Simulation summary

r²SCAN+rVV10 on rescaled rev-vdW-DF2 geometries gives substitutional Ga at the Mo site 2.3 Å below the Mo/Si-terminated (110) surface of tetragonal MoSi2 (remark: the same calculation in rev-vdW-DF2 missed its lab check on pure metals) a substitution energy (Ga taken from gaseous GaH3 minus 3/2 H2, Mo returned to solid Mo) of 2.40 eV and a segregation energy (from the like site 4.6 Å deep, negative if this site is favored) of -0.56 eV.

RPBE on rescaled rev-vdW-DF2 geometries predicts that a substitutional Hf impurity at a lattice site 2.1 Å beneath the (110) surface of Mo (remark: the same calculation in rev-vdW-DF2 missed its lab check on pure metals) has a substitution energy (Hf taken from solid Hf, Mo returned to solid Mo) of -0.34 eV and a segregation energy (from the like site 4.4 Å deep, negative if this site is favored) of 0.08 eV.

r²SCAN+rVV10 on rescaled rev-vdW-DF2 geometries gives ferromagnetic Ni(100) with one Ni atom at a depth of 5.2 Å replaced by C (relaxed C position: off-site) (remark: the same calculation in rev-vdW-DF2 missed its lab check on pure metals) a substitution energy (C taken from gaseous CH4 minus 2 H2, Ni returned to ferromagnetic solid Ni) of 3.56 eV.

r²SCAN+rVV10 on rescaled rev-vdW-DF2 geometries gives a substitutional Pt impurity at a lattice site 1.8 Å beneath the (100) surface of Rh (remark: the same calculation in rev-vdW-DF2 missed its lab check on pure metals) a substitution energy (Pt taken from solid Pt, Rh returned to solid Rh) of 0.00 eV and a segregation energy (from the like site 3.7 Å deep, negative if this site is favored) of 0.08 eV.

RPBE on rescaled rev-vdW-DF2 geometries gives a substitutional Ta impurity at a lattice site 1.5 Å beneath the (100) surface of W (remark: the same calculation in rev-vdW-DF2 missed its lab check on pure metals) a substitution energy (Ta taken from solid Ta, W returned to solid W) of -0.25 eV and a segregation energy (from the like site 4.6 Å deep, negative if this site is favored) of 0.01 eV.

r²SCAN+rVV10 on rescaled rev-vdW-DF2 geometries predicts that one indium atom incorporated on the aluminum sublattice in the outermost plane of the aluminum-terminated (100) face of RuAl (remark: the same calculation in rev-vdW-DF2 missed its lab check on pure metals) has a substitution energy (In taken from gaseous InH3 minus 3/2 H2, Al returned to solid Al) of -1.23 eV and a segregation energy (from the like site 5.8 Å deep, negative if this site is favored) of -1.28 eV.

rev-vdW-DF2 predicts that the Al3Sc(111) slab with one Cl atom substituted at the Sc site 0.2 Å below its Al/Sc-terminated surface (relaxed Cl position: off-site) (remark: this method missed its lab check on pure metals) has a substitution energy (Cl taken from gaseous HCl minus ½ H2, Sc returned to solid Sc) of 0.70 eV and a segregation energy (from the like site 4.9 Å deep, negative if this site is favored) of -3.30 eV.

BEEF-vdW on rescaled rev-vdW-DF2 geometries gives Zn in place of one Ru atom in the top plane of the Ru(10-10) surface (remark: the same calculation in rev-vdW-DF2 missed its lab check on pure metals) a substitution energy (Zn taken from solid Zn, Ru returned to solid Ru) of -0.99 eV and a segregation energy (from the like site 4.6 Å deep, negative if this site is favored) of -1.43 eV.

BEEF-vdW on rescaled rev-vdW-DF2 geometries gives substitutional S at the Ir site 0.6 Å below the Si-terminated IrSi(011) surface (cell edges b₀ < a₀ < c₀, S sits off the site in the optimized structure) (remark: the same calculation in rev-vdW-DF2 missed its lab check on pure metals) a substitution energy (S taken from gaseous H2S minus H2, Ir returned to solid Ir) of 0.46 eV.

RPBE on rescaled rev-vdW-DF2 geometries predicts that the NiSi(111) slab with one Br atom substituted at the Si site 4.9 Å below its Ni/Si-terminated surface (axes chosen so that b < a < c) (remark: the same calculation in rev-vdW-DF2 missed its lab check on pure metals) has a substitution energy (Br taken from gaseous HBr minus ½ H2, Si returned to solid Si) of 3.63 eV.

RPBE on rescaled rev-vdW-DF2 geometries predicts that P substituting for one Al atom at a depth of 2.1 Å in Al/Ni-terminated NiAl(110) (remark: the same calculation in rev-vdW-DF2 missed its lab check on pure metals) has a substitution energy (P taken from gaseous PH3 minus 3/2 H2, Al returned to solid Al) of 1.02 eV and a segregation energy (from the like site 4.2 Å deep, negative if this site is favored) of -0.31 eV.

r²SCAN+rVV10 on rescaled rev-vdW-DF2 geometries gives a tetragonal WSi2(112) slab with one atom of its terminating Si plane replaced by Ru (relaxed Ru position: off-site) (remark: the same calculation in rev-vdW-DF2 missed its lab check on pure metals) a substitution energy (Ru taken from solid Ru, Si returned to solid Si) of 1.24 eV and a segregation energy (from the like site 4.4 Å deep, negative if this site is favored) of -1.35 eV.

BEEF-vdW on rescaled rev-vdW-DF2 geometries predicts that the S_Ti point defect 4.2 Å beneath the Al-terminated (110) surface of γ-TiAl ((hkl) based on the 4-atom cell) (remark: the same calculation in rev-vdW-DF2 missed its lab check on pure metals) has a substitution energy (S taken from gaseous H2S minus H2, Ti returned to solid Ti) of 0.43 eV.

r²SCAN+rVV10 on rescaled rev-vdW-DF2 geometries gives the CoSi(100) slab with one Cl atom substituted at the Si site 3.0 Å below its Co/Si-terminated surface (remark: the same calculation in rev-vdW-DF2 missed its lab check on pure metals; the slab may have a lower magnetic state; the clean slab may be magnetic) a substitution energy (Cl taken from gaseous HCl minus ½ H2, Si returned to solid Si) of 5.09 eV.

PBEsol on r²SCAN geometries gives Ag on Ru's site in amorphous Ru80P20 (mean over sites) (remark: not checked against measurements; a learned potential made the glass) a substitution energy (against bulk Ag and bulk Ru) of 1.15 eV.

RPBE on rescaled rev-vdW-DF2 geometries predicts that B in place of one Ti atom 0.2 Å below the TiN(100) surface (relaxed B position: off-site) (remark: the same calculation in rev-vdW-DF2 missed its lab check on pure metals; run without spin, though it may be magnetic) has a substitution energy (B taken from gaseous BH3 minus 3/2 H2, Ti returned to solid Ti) of 2.71 eV.

PBEsol on r²SCAN geometries gives Na_Ti substitutional defect in amorphous TiSi (averaged over the different sites) (remark: not checked against measurements; a learned potential made the glass) a substitution energy (against bulk Na and bulk Ti) of 2.48 eV.

r²SCAN+rVV10 on rescaled rev-vdW-DF2 geometries predicts that a single Al-for-Si substitution 0.5 Å deep in the Si/Ti-terminated C54-TiSi2(131) slab (unit cell with a < b < c) (remark: the same calculation in rev-vdW-DF2 missed its lab check on pure metals) has a substitution energy (Al taken from solid Al, Si returned to solid Si) of 0.05 eV and a segregation energy (from the like site 4.6 Å deep, negative if this site is favored) of -0.35 eV.

RPBE on rescaled rev-vdW-DF2 geometries predicts that W in place of one Cu atom 2.5 Å below the Cu(110) surface (remark: the same calculation in rev-vdW-DF2 missed its lab check on pure metals) has a substitution energy (W taken from solid W, Cu returned to solid Cu) of 2.02 eV and a segregation energy (from the like site 3.7 Å deep, negative if this site is favored) of -0.06 eV.

r²SCAN+rVV10 on rescaled rev-vdW-DF2 geometries predicts that the RhAl(110) slab with one F atom substituted at the Rh site 0.2 Å below its Al/Rh-terminated surface (relaxed F position: off-site) (remark: the same calculation in rev-vdW-DF2 missed its lab check on pure metals) has a substitution energy (F taken from gaseous HF minus ½ H2, Rh returned to solid Rh) of 0.47 eV and a segregation energy (from the like site 4.3 Å deep, negative if this site is favored) of -2.89 eV.

r²SCAN+rVV10 on rescaled rev-vdW-DF2 geometries predicts that the Al-terminated Al3Ti(110) slab with Ru substituted at one Al site 4.0 Å below the surface (remark: the same calculation in rev-vdW-DF2 missed its lab check on pure metals) has a substitution energy (Ru taken from solid Ru, Al returned to solid Al) of 0.81 eV.

r²SCAN+rVV10 on rescaled rev-vdW-DF2 geometries gives one oxygen atom incorporated on the silicon sublattice in the outermost plane of the silicon-terminated (110) face of Mo3Si (relaxed O position: off-site) (remark: the same calculation in rev-vdW-DF2 missed its lab check on pure metals) a substitution energy (O taken from gaseous H2O minus H2, Si returned to solid Si) of 1.53 eV and a segregation energy (from the like site 3.2 Å deep, negative if this site is favored) of -2.60 eV.

RPBE on r²SCAN geometries gives Ru_W substitutional defect in amorphous W2N (averaged over the different sites) (remark: not checked against measurements; a learned potential made the glass) a substitution energy (against bulk Ru and bulk W) of -0.13 eV.

r2SCAN predicts that Na_W substitutional defect in amorphous W2N (averaged over the different sites) (remark: not checked against measurements; a learned potential made the glass) has a substitution energy (against bulk Na and bulk W) of 2.36 eV.

BEEF-vdW on rescaled rev-vdW-DF2 geometries predicts that Ag in place of one Si atom 0.6 Å below the Ni-terminated δ-Ni2Si(100) surface (axes b < a < c) (remark: the same calculation in rev-vdW-DF2 missed its lab check on pure metals; the clean slab may be magnetic) has a substitution energy (Ag taken from solid Ag, Si returned to solid Si) of 2.25 eV.

RPBE on r²SCAN geometries gives Sb_Zr substitutional defect in amorphous Zr61Ni39 (averaged over the different sites) (remark: not checked against measurements; a learned potential made the glass; only 2 sites gave a value) a substitution energy (against bulk Sb and bulk Zr) of -0.60 eV.

RPBE on rescaled rev-vdW-DF2 geometries predicts that As in place of one Co atom 3.8 Å below the Si-terminated CoSi2(111) surface (remark: the same calculation in rev-vdW-DF2 missed its lab check on pure metals; the thin clean slab is slightly more stable with its upper planes slid) has a substitution energy (As taken from gaseous AsH3 minus 3/2 H2, Co returned to ferromagnetic solid Co) of 1.83 eV.

RPBE on rescaled rev-vdW-DF2 geometries gives the Al_Si defect 4.2 Å beneath the Si-terminated MnP-type RhSi(011) surface (axes chosen so that b < a < c) (remark: the same calculation in rev-vdW-DF2 missed its lab check on pure metals) a substitution energy (Al taken from solid Al, Si returned to solid Si) of 0.24 eV.

rev-vdW-DF2 gives a substitutional Al impurity at a lattice site 3.8 Å beneath the (100) surface of Ir (remark: this method missed its lab check on pure metals; the real surface reconstructs, unlike this one) a substitution energy (Al taken from solid Al, Ir returned to solid Ir) of -1.26 eV.

r²SCAN+rVV10 on rescaled rev-vdW-DF2 geometries predicts that the Ti5Si3(0001) slab with one Al atom substituted at the Ti site 5.1 Å below its Si/Ti-terminated surface (remark: the same calculation in rev-vdW-DF2 missed its lab check on pure metals; the slab may have a lower magnetic state; run without spin, though it may be magnetic) has a substitution energy (Al taken from solid Al, Ti returned to solid Ti) of 1.39 eV.

RPBE on rescaled rev-vdW-DF2 geometries gives the Al-terminated Al3Ta(110) slab with N substituted at one Al site 1.1 Å below the surface (relaxed N position: off-site) (remark: the same calculation in rev-vdW-DF2 missed its lab check on pure metals; metastable, as a structure with a displaced host atom lies lower) a substitution energy (N taken from gaseous NH3 minus 3/2 H2, Al returned to solid Al) of 2.69 eV and a segregation energy (from the like site 4.0 Å deep, negative if this site is favored) of 0.51 eV.

rev-vdW-DF2 predicts that C-doped Pd(100) (one substitutional C in the topmost layer) (relaxed C position: off-site) (remark: this method missed its lab check on pure metals) has a substitution energy (C taken from gaseous CH4 minus 2 H2, Pd returned to solid Pd) of 1.75 eV and a segregation energy (from the like site 3.9 Å deep, negative if this site is favored) of -0.74 eV.